We ran r2SCAN on PbNb5Se8 in C2/m and found that its E_F-referenced center of mass of the occupied Se 4p partial DOS is -4.05 eV.
When CmCu₂P₂ in No. 164 is calculated with r2SCAN, the E_F-referenced center of mass of the occupied P 3p partial DOS is -3.23 eV.
We ran r2SCAN+rVV10 on NiGaTe₂ in No. 122 and found that its E_F-referenced center of mass of the occupied Te 5s partial DOS is -12.07 eV, its Te 5p orbital occupancy per atom is 4.3 and its E_F-referenced center of mass of the occupied Te 5p partial DOS is -3.76 eV.
When Ag₂GaTeSe₄ in No. 1 is calculated with r2SCAN+rVV10, the E_F-referenced center of mass of the occupied Te 5s partial DOS is -11.31 eV, the Te 5p orbital occupancy per atom is 3.6, the E_F-referenced center of mass of the occupied Te 5p partial DOS is -3.57 eV, the Se 4p orbital occupancy per atom is 4.5 and the E_F-referenced center of mass of the occupied Se 4p partial DOS is -2.87 eV.
When Cu₂MgGaS₄ in No. 121 is calculated with r2SCAN, the E_F-referenced center of mass of the occupied S 3p partial DOS is -3.31 eV.
When Sb5Se5S2 in C2/m is calculated with r2SCAN+rVV10, the E_F-referenced center of mass of the occupied S 3p partial DOS is -4.23 eV.
When BiAlSe2 in C2/c is calculated with r2SCAN+rVV10, the E_F-referenced center of mass of the occupied Se 4p partial DOS is -3.13 eV.
When La₅As₄Se in No. 71 is calculated with r2SCAN+rVV10, the E_F-referenced center of mass of the occupied As 4p partial DOS is -2.30 eV, the Se 4p orbital occupancy per atom is 4.5 and the E_F-referenced center of mass of the occupied Se 4p partial DOS is -4.05 eV.
We ran r2SCAN+rVV10 on AuGaTe₃ in No. 2 and found that its E_F-referenced center of mass of the occupied Te 5s partial DOS is -11.33 eV, its Te 5p orbital occupancy per atom is 4.2 and its E_F-referenced center of mass of the occupied Te 5p partial DOS is -2.97 eV.
We ran r2SCAN+rVV10 on La₁₀Ge₃Se₇ in No. 12 and found that its E_F-referenced center of mass of the occupied Ge 4p partial DOS is -1.53 eV, its Se 4p orbital occupancy per atom is 4.5 and its E_F-referenced center of mass of the occupied Se 4p partial DOS is -4.17 eV.
When Rb₂MgU₂Se₆ in No. 12 is calculated with r2SCAN+rVV10, the E_F-referenced center of mass of the occupied Se 4p partial DOS is -2.76 eV.
When LaYCo₄P₄ in No. 123 is calculated with r2SCAN, the E_F-referenced center of mass of the occupied Co 3d partial DOS is -2.30 eV, the P 3p orbital occupancy per atom is 3.7 and the E_F-referenced center of mass of the occupied P 3p partial DOS is -4.82 eV.
We ran r2SCAN on ordered Hf₁.₅Ti₀.₅CAs in No. 156 and found that its E_F-referenced center of mass of the occupied As 4s partial DOS is -11.22 eV, its As 4p orbital occupancy per atom is 3.8 and its E_F-referenced center of mass of the occupied As 4p partial DOS is -3.20 eV.
When ordered SnTe₀.₅Se₀.₅ in No. 166 is calculated with r2SCAN+rVV10, the E_F-referenced center of mass of the occupied Te 5p partial DOS is -3.38 eV, the Se 4p orbital occupancy per atom is 4.5 and the E_F-referenced center of mass of the occupied Se 4p partial DOS is -3.73 eV.
We ran r2SCAN on Zr₄GaC₂As in No. 187 and found that its E_F-referenced center of mass of the occupied C 2p partial DOS is -3.03 eV, its As 4s orbital occupancy per atom is 1.5, its E_F-referenced center of mass of the occupied As 4s partial DOS is -10.90 eV, its As 4p orbital occupancy per atom is 3.7 and its E_F-referenced center of mass of the occupied As 4p partial DOS is -2.90 eV.
When Zr₄InC₂Te in No. 187 is calculated with r2SCAN, the E_F-referenced center of mass of the occupied C 2p partial DOS is -3.26 eV, the Te 5s orbital occupancy per atom is 1.7, the E_F-referenced center of mass of the occupied Te 5s partial DOS is -12.47 eV, the Te 5p orbital occupancy per atom is 4.4 and the E_F-referenced center of mass of the occupied Te 5p partial DOS is -4.13 eV.
We ran r2SCAN+rVV10 on Zr₃Te₂S₄ in No. 156 and found that its E_F-referenced center of mass of the occupied S 3p partial DOS is -3.89 eV.
When La₄As₃Se in No. 47 is calculated with r2SCAN+rVV10, the E_F-referenced center of mass of the occupied As 4p partial DOS is -2.37 eV, the Se 4p orbital occupancy per atom is 4.5 and the E_F-referenced center of mass of the occupied Se 4p partial DOS is -4.09 eV.
We ran r2SCAN+rVV10 on La4CBiTe in Cmcm and found that its E_F-referenced center of mass of the occupied Bi 6s partial DOS is -10.94 eV, its Bi 6p orbital occupancy per atom is 3.7, its E_F-referenced center of mass of the occupied Bi 6p partial DOS is -2.53 eV, its Te 5s orbital occupancy per atom is 1.6, its E_F-referenced center of mass of the occupied Te 5s partial DOS is -12.23 eV and its Te 5p orbital occupancy per atom is 4.4.
We ran r2SCAN+rVV10 on La₆GeAs₃S₂ in No. 12 and found that its E_F-referenced center of mass of the occupied Ge 4p partial DOS is -1.10 eV, its As 4s orbital occupancy per atom is 1.5, its E_F-referenced center of mass of the occupied As 4s partial DOS is -10.26 eV, its As 4p orbital occupancy per atom is 3.8, its E_F-referenced center of mass of the occupied As 4p partial DOS is -2.31 eV and its S 3p orbital occupancy per atom is 4.6.
We ran r2SCAN on CuAl₂CrTi₂S₈ in No. 8 and found that its E_F-referenced center of mass of the occupied Ti 3d partial DOS is -3.04 eV, its S 3p orbital occupancy per atom is 4.7 and its E_F-referenced center of mass of the occupied S 3p partial DOS is -4.35 eV.
When Cu₂InSe₂S in No. 9 is calculated with r2SCAN, the E_F-referenced center of mass of the occupied Se 4p partial DOS is -3.24 eV, the S 3p orbital occupancy per atom is 4.8 and the E_F-referenced center of mass of the occupied S 3p partial DOS is -3.72 eV.
When FeAmI₆ in No. 12 is calculated with r2SCAN+U+rVV10, the E_F-referenced center of mass of the occupied I 5p partial DOS is -1.77 eV.
When La₂BC₂ in No. 139 is calculated with r2SCAN, the E_F-referenced center of mass of the occupied C 2p partial DOS is -2.93 eV.